First-principles data

Compound; System; Functional; Remark; log10(A / s⁻¹) for the reaction from the adsorbed state at 250 °C; log10 of the rate constant from the adsorbed state in s⁻¹ at 250 °C
bare W(110); "reaction Hf(MeCp)2Me(OMe) → Hf(MeCp)2(OMe)* + Me* (Hf(MeCp)2Me(OMe) = methoxo(methyl)bis(methylcyclopentadienyl)hafnium) at a full inhibitor layer of acetylacetone (enol) (bound by Hacac → C5H7O2* + ½ H2; 2.7 per nm²), 1.48 nm² cell, gas at 10 Pa"; transition-state theory on r²SCAN+rVV10; "not checked against measurements; a higher saddle may lie on the way; from a constrained structure, not a true saddle; the inhibitors move aside, over an unknown barrier; with estimated vibrations"; 9.7; -16.5
amorphous SiO2 with 4.1 OH per 100 Å² of surface; "reaction O-H* + Ru(tmm)(CO)3 → O-Ru(CO)3(tmm·H)* (Ru(tmm)(CO)3 = tricarbonyl(trimethylenemethane)ruthenium) at a full inhibitor layer of (3-aminopropyl)triethoxysilane (bound by APTES + H* → SiC7H18NO2* + C2H6O; 1.4 per nm²), 1.45 nm² cell, gas at 10 Pa"; transition-state theory on r²SCAN+rVV10; "not checked against measurements; an unconfirmed saddle; one patch of a glass that a learned potential made; the slab has a lower form; with estimated vibrations"; 11.9; -6.7
Ru(0001) (clean surface); "reaction Hf(NEtMe)4 → C12H31HfN4* + H* (by C-H scission; Hf(NEtMe)4 = tetrakis(ethylmethylamido)hafnium) at a full inhibitor layer of acetylacetone (enol) (bound by Hacac → C5H7O2* + ½ H2; 2.5 per nm²), 1.57 nm² cell, gas at 10 Pa"; transition-state theory on r²SCAN+rVV10; "not checked against measurements; an unconfirmed saddle; the inhibitors move aside, over an unknown barrier; with estimated vibrations"; 9.7; -4.8
amorphous Si3N4 bearing 4.3 fluorine atoms and 4.3 NH groups per square nanometer; "reaction Ru(tmm)(CO)3 → RuC7H6O3* (in which the surface's Si-N bond parts; Ru(tmm)(CO)3 = tricarbonyl(trimethylenemethane)ruthenium), 1.16 nm² cell, gas at 10 Pa"; transition-state theory on r²SCAN+rVV10; "this method missed its lab check on sticking probabilities; its edge-sharing tetrahedra may be unusually reactive; one patch of a glass that a learned potential made; the slab has a lower form; with estimated vibrations"; 12.4; -6.4